Simulation summary

Formula, Space group, System, Functional, Remark, Result
AlN(10-10) slab with each top Al terminated by a single OH and each top N by a single H, -, "surface O atom (bonded to H and Al, and to Zr of the adsorbate; donating an H bond to O; level with the adsorbate-free surface's top heavy atom; one of 2 alike) beside intact adsorbed ZrCl4, surface coverage 1.08 nm⁻²", r2SCAN on r2SCAN+rVV10 geometries, "the surface is metastable, as it has a lower form", "Bader atomic charge q(O) in the electronic ground state -1.49 e; Bader atomic charge q(O) in the core-hole final state, hole charge counted -0.91 e"
m-hafnium oxide, -, "Ca dopant on a Hf site adjacent to a Sn dopant on a Hf site, net charge -2 e", r2SCAN, -, "partial charge q from Bader analysis of one O atom 3.1 Å away from the defect center, the higher in signed value of 2 types there -1.28 e; net Bader charge of one hafnium atom located 3.1 Å from the centre of the defect 2.64 e; 2-atom average of the O net atomic charge (Bader) at 3.2 Å from the defect center -1.35 e; net Bader charge of one oxygen atom located 3.6 Å from the centre of the defect -1.34 e; net Bader charge of one oxygen atom located 3.9 Å from the centre of the defect -1.35 e; net Bader charge of one oxygen atom located 4.0 Å from the centre of the defect -1.35 e"
"ZrO₂(001) (monoclinic, clean surface)", -, "surface O atom (bonded to 3 Zr; 2.6 Å below the adsorbate-free surface's top heavy atom) beside reacted MoO2Cl2 (split into ClMoO2 (on O and Zr) and Cl (on Zr)), surface coverage 0.93 nm⁻²", r2SCAN on r2SCAN+rVV10 geometries, "the surface is metastable, as it has a lower form; other products may be lower", "Bader atomic charge q(O) in the electronic ground state -1.32 e; Bader atomic charge q(O) in the core-hole final state, hole charge counted -0.81 e"
alpha-quartz silica, "P3₂21, #154", "Al dopant on a Si site adjacent to a K interstitial defect, net charge 0 e", r2SCAN, -, net Bader charge of one oxygen atom located 1.5 Å from the centre of the defect -1.62 e; net Bader charge of one oxygen atom located 1.6 Å from the centre of the defect -1.61 e; net Bader charge of one oxygen atom located 2.3 Å from the centre of the defect -1.62 e; 2-atom average of the Si net atomic charge (Bader) at 2.8 Å from the defect center 3.22 e; 3-atom average of the O net atomic charge (Bader) at 3.0 Å from the defect center -1.62 e; net Bader charge of one oxygen atom located 3.3 Å from the centre of the defect -1.63 e
W(110)-(2×1) with 0.5 ML of O in threefold hollow sites, -, "surface O atom (bonded to 2 W, and to Hf of the adsorbate; 0.5 Å above the adsorbate-free surface's top heavy atom) beside the adsorbed product of the step HfCl4 → HfCl3* + Cl*, surface coverage 0.88 nm⁻²", r2SCAN on r2SCAN+rVV10 geometries, the product may have lower forms, "Bader atomic charge q(O) in the electronic ground state -1.20 e; Bader atomic charge q(O) in the core-hole final state, hole charge counted -0.79 e"
bare MgO(100) surface, -, "surface O atom (bonded to 4 Mg, and to Mo of the adsorbate; 0.5 Å above the adsorbate-free surface's top heavy atom) beside intact adsorbed MoF6, surface coverage 0.71 nm⁻²", r2SCAN on r2SCAN+rVV10 geometries, "a bond of the surface opens; less sure, as electrons probably drifted into a level that the hole pulls down", "Bader atomic charge q(O) in the core-hole final state, hole charge counted -0.83 e"
bixbyite yttrium oxide, -, "Ge dopant on an Y site adjacent to a H interstitial defect, q = +2, 6-fold coordinated Y site, host Y–O bond lengths 2.25–2.33 Å", r2SCAN, -, net Bader charge of one oxygen atom located 1.1 Å from the centre of the defect -1.42 e; net Bader charge of one oxygen atom located 2.1 Å from the centre of the defect -1.38 e; net Bader charge of one oxygen atom located 2.3 Å from the centre of the defect -1.38 e; net Bader charge of one oxygen atom located 2.4 Å from the centre of the defect -1.41 e; net Bader charge of one yttrium atom located 2.4 Å from the centre of the defect 2.20 e; net Bader charge of one yttrium atom located 2.5 Å from the centre of the defect 2.22 e
monoclinic gallium oxide, -, "Ca dopant on a Ga site adjacent to a Ti dopant on a Ga site, q = 0, 6-fold coordinated Ga site, host Ga–O bond lengths 1.94–2.07 Å", r2SCAN, -, net Bader charge of one oxygen atom located 1.3 Å from the centre of the defect -1.21 e; net Bader charge of one oxygen atom located 1.5 Å from the centre of the defect -1.30 e; net Bader charge of one oxygen atom located 2.5 Å from the centre of the defect -1.27 e; 2-atom average of the O net atomic charge (Bader) at 2.6 Å from the defect center -1.31 e; net Bader charge of one oxygen atom located 2.7 Å from the centre of the defect -1.33 e; net Bader charge of one oxygen atom located 3.3 Å from the centre of the defect -1.25 e
bare (101) surface of anatase TiO₂, -, "surface O atom (bonded to 2 Ti, and to Al of the adsorbate; 0.1 Å above the adsorbate-free surface's top heavy atom; one of 2 alike) beside the adsorbed product of the step AlMe2* → AlMe* + Me* (earlier: AlMe3 monomer dissociates at its bond to Me), surface coverage 0.86 nm⁻²", r2SCAN on r2SCAN+rVV10 geometries, the product may have lower forms, "Bader atomic charge q(O) in the electronic ground state -1.36 e; Bader atomic charge q(O) in the core-hole final state, hole charge counted -0.83 e; highest minus lowest initial-state O 1s core-level shift (CLS) among like atoms 0.27 eV"